Computed values

crystal & symmetry & functional & remark & result & experiment \\
\hline
TiGe2O6 & P42/mnm & r²SCAN & - & bulk modulus 245 GPa & - \\
AgBiS2 & R-3m & r²SCAN & - & density 7.11 g/cm³; energy above competing phases 10 meV/atom; cohesive energy 3.08 eV/atom & AgBiS2 (matildite, P-3m1): density 6.9 g/cm³ \\
Li2LuBiI6 & No. 11 & r²SCAN+D4 & - & density 5.33 g/cm³; energy above competing phases 55 meV/atom & - \\
Gd4Mg2Ni2Ag & No. 65 & r²SCAN & - & net moment 3.4 μB/atom & - \\
Fe2Mo2O9 & No. 87 & r²SCAN+U & - & density 2.62 g/cm³ & - \\
CdSb2 & No. 98 & r²SCAN+rVV10 & - & bulk modulus 36 GPa & - \\
Ti2MoSi6 & Fddd & r²SCAN & - & volume 14 Å³/atom & - \\
Lu2B4O9 & No. 2 & HSE & - & calculated band gap 7.7 eV & - \\
U2TaC3 & No. 194 & r²SCAN & - & net moment 0.5 μB/atom & - \\
CsGeBr2Cl & Cm & HSE & - & calculated least direct gap 1.42 eV & - \\
ordered Hg0.5Cd0.5S & No. 115 & r²SCAN & - & volume 26 Å³/atom & - \\
CsAlO2 & Fd-3m & r²SCAN+rVV10 & - & net moment 0.0 μB/atom & - \\
Cs4TiTe4 & No. 114 & GGA-PBE & - & calculated least direct gap 1.65 eV & - \\
FrCsSe2 & P63/mmc & r²SCAN & - & volume 45 Å³/atom & - \\
BiAuBr6 & No. 84 & HSE & - & calculated least direct gap 1.89 eV & - \\
wolframite-type MgWO4 & P2/c & r²SCAN & - & density 6.89 g/cm³; cohesive energy 6.16 eV/atom & density 6.8 g/cm³ (monoclinic) \\
Th2S3-type titanium(III) oxide & No. 62 & r²SCAN+U & - & density 5.21 g/cm³ & Ti2O3 (corundum type, R-3c): density 4486 kg/m³ \\
KTi3Cl6 & No. 148 & HSE & - & calculated least direct gap 0.61 eV & - \\
Mn2PI & No. 164 & r²SCAN+rVV10 & - & net moment 0.0 μB/atom & - \\
GdReO4I2 & No. 119 & r²SCAN+rVV10 & - & volume 25 Å³/atom & - \\
TlLaSe2 & P63/mmc & HSEsol & - & calculated least direct gap 2.70 eV; density 6.67 g/cm³; energy above competing phases 9 meV/atom & - \\
HgCr2O7 & R-3c & r²SCAN+U & - & energy of formation -1.4 eV/atom & - \\
tin(II) bromide iodide & No. 62 & r²SCAN+rVV10 & - & energy of formation -0.7 eV/atom & - \\
ThMn12B6 & No. 12 & r²SCAN & the magnetic order is undecided & largest atomic moment 2.88 μB; magnetisation 0.00 T; size of the spin polarisation at Fermi level 0.0 %; lead of parallel spins over the best other order -114 meV per magnetic atom & - \\
LaGdCoAlO6 & No. 7 & r²SCAN+U & - & net moment 0.0 μB/atom & - \\
HSBr & No. 4 & rev-vdW-DF2 & - & net moment 0.0 μB/atom & - \\
SrV2B6 & Immm & r²SCAN & - & shear modulus 173 GPa; Young's modulus 403 GPa & - \\
ThIrH5 & No. 26 & r²SCAN & - & energy of formation -0.4 eV/atom & - \\
Cs2Sn3Se7 & No. 1 & HSE & - & calculated band gap 1.7 eV & - \\
ReCoOs2Ir4 & P4/nmm & r²SCAN & - & calculated band gap 0.0 eV & - \\
KSbP2Se6 & No. 4 & r²SCAN+rVV10 & - & energy to give off solid Se 0.27 eV per atom; mass that the first step gives off as Se 34.0 % & - \\
magnesium aluminate spinel & No. 227 & diffusion Monte Carlo on cohesion (with LDA's fixed nodes) & - & cohesive energy by diffusion Monte Carlo 6.08 eV per atom & cohesive energy 6.101 eV per atom \\